First-principles data

Q: What does GGA-PBEsol give for Co2 Nb1 Sc1 Zr2 [Fmm2]?
A: The total magnetic moment per atom is 0.00 μB per atom.

Task: estimate the GGA-PBEsol result for ThCr2Si2-type LaNi2As2.
Answer: total magnetic moment per atom 0.00 μB per atom

Task: estimate the r2SCAN+U result for Cr3O7 [Immm] (remark: the magnetic order is undecided).
Answer: total magnetic moment per atom 0.40 μB per atom

Q: What does r2SCAN+rVV10 give for I6 In1 Rb1 Sn1 [Imma]?
A: The total magnetic moment per atom is 0.00 μB per atom.

Task: estimate the GGA-PBE result for Cs2 F6 Mg1 Pb1 [Fm-3m].
Answer: total magnetic moment per atom 0.00 μB per atom

Q: What does r2SCAN+D4 give for S2F2 [C2]?
A: The total magnetic moment per atom is 0.00 μB per atom.

Task: estimate the r²SCAN result for Pt1 Y1 Zn2 [Pnma].
Answer: total magnetic moment per atom 0.00 μB per atom

Task: estimate the r2SCAN+U result for Mg2 Ni1 O6 Rh1 [R3].
Answer: total magnetic moment per atom 0.10 μB per atom

Task: estimate the r2SCAN+U result for Li3 Ni1 O4 [P41212].
Answer: total magnetic moment per atom 0.12 μB per atom

Task: estimate the r2SCAN+U result for Li2CoAlO4 [P4122].
Answer: total magnetic moment per atom 0.00 μB per atom

Task: estimate the GGA-PBE result for Y4Bi2Se3 [P-3m1].
Answer: total magnetic moment per atom 0.00 μB per atom

Q: What does r2SCAN+rVV10 give for Cs1 Mg1 S1 Sc1 Se2 [Cmcm]?
A: The total magnetic moment per atom is 0.00 μB per atom.

Q: What does r2SCAN+U give for Mn5O6 [C2/m]?
A: The total magnetic moment per atom is 0.45 μB per atom.

Q: What does r2SCAN+rVV10 give for F1 O3 Tl3 [Pm]?
A: The total magnetic moment per atom is 0.00 μB per atom.

Task: estimate the r²SCAN result for ordered Mg0.25Zn0.75O [Cm].
Answer: total magnetic moment per atom 0.00 μB per atom

Task: estimate the r2SCAN+rVV10 result for CsAgI3 [I4/mmm].
Answer: total magnetic moment per atom 0.00 μB per atom

Q: What does PBE0 give for F8 Sr2 Th1 [I4/mmm]?
A: The total magnetic moment per atom is 0.00 μB per atom.

Q: What does r²SCAN give for Be3 Os1 W2 [P63/mmc]?
A: The total magnetic moment per atom is 0.00 μB per atom.

Q: What does r²SCAN give for ZrOs2IrBe2 [Cmmm]?
A: The total magnetic moment per atom is 0.00 μB per atom.

Task: estimate the r²SCAN result for C2 Ti2 V1 [Cm].
Answer: total magnetic moment per atom 0.00 μB per atom

Task: estimate the r²SCAN result for Zr4H [Pm-3m].
Answer: total magnetic moment per atom 0.00 μB per atom

Task: estimate the r²SCAN result for La4 Rh3 [I-43d].
Answer: total magnetic moment per atom 0.00 μB per atom

Task: estimate the r²SCAN result for Ge1 Na1 O4 Rh1 [Pmc21].
Answer: total magnetic moment per atom 0.00 μB per atom

Q: What does r2SCAN+D4 give for HfTeSe [P3m1]?
A: The total magnetic moment per atom is 0.00 μB per atom.